DFT results

| crystal | symmetry | method | volume [Å³/atom] |
|---|---|---|---|
| LuPu2O4 | Fd-3m | r2SCAN meta-GGA | 16 |
| LiScNiSi | F-43m | r2SCAN meta-GGA | 13 |